Calculated properties

We ran DFT (r2SCAN) on tetragonal Sn<sub>2</sub>Au<sub>2</sub>Sr [I4/mmm, #139] and found that its theoretical density is 9.32 g/cc, its cohesive energy per atom is 3.55 eV/atom and its density of states at the Fermi level is 0.324 per eV per atom.
When BaZn2O3 [Immm] is calculated with r²SCAN, of the electrons alone, at long wavelengths, the birefringence is 0.008 and the index of refraction (n) is 2.090.
We ran r²SCAN+rVV10, from the optical spectrum on La8Mg2P3S6 [R-3m] and found that its free-carrier plasma frequency ω<sub>p</sub> is 3.44 eV.
We ran PBE0 on monoclinic NaAlSi<sub>6</sub>OC<sub>4</sub>N<sub>14</sub> [P2<sub>1</sub>, #4] and found that its calculated energy band gap is 6.5 eV.
We ran r²SCAN, harmonic on ThB4 [P4/mbm] (element: Th) and found that its square root of the one-axis MSD of thorium atoms at 298 K calculated with the r²SCAN functional is 0.052 Å.
We ran r²SCAN+rVV10 on the (10-11) surface plane of rhombohedral ordered RbBr<sub>0.5</sub>Cl<sub>2.5</sub> [R-3m, #166] and found that its E<sub>surf</sub> is 0.2 J/m2.
When tetragonal CuSiP<sub>2</sub> [I-42d, #122] (spin-orbit: if heavy) is calculated with linear response in r²SCAN, the dimensionless e-ph coupling constant is 0.67.
When tetragonal Ga<sub>2</sub>Ca<sub>2</sub>NaN<sub>2</sub>H [I4/mmm, #139] is calculated with DFT (r2SCAN), the cell volume per atom is 15 Å³/atom.
We ran r²SCAN+rVV10 on BiSbS3 [R3m] and found that its E<sub>form</sub> is -0.3 eV/atom.
We ran r²SCAN+rVV10 on monoclinic Sn<sub>2</sub>BeZnCs<sub>4</sub>Te<sub>8</sub> [Cc, #9] and found that its cell volume per atom is 40 Å³/atom.
We ran hybrid DFT (HSE06) on tetragonal CrMg<sub>7</sub>S<sub>8</sub> [I4/mmm, #139] (temperature: 300) and found that its fraction of the scattering of heat-carrying phonons arising from four-phonon (4ph) processes in an HSE06 Boltzmann transport calculation at 300 K is 15.4 % and its HSE06 BTE mean free path Λ<sub>50</sub> at 50% thermal conductivity accumulation at 300 K is 70.8 nm.
When monoclinic Mo<sub>9</sub>In<sub>2</sub>Ag<sub>2</sub>S<sub>11</sub> [C2/c, #15] is calculated with hybrid DFT (HSE06), the total magnetic moment per atom is 0.0 μB/atom.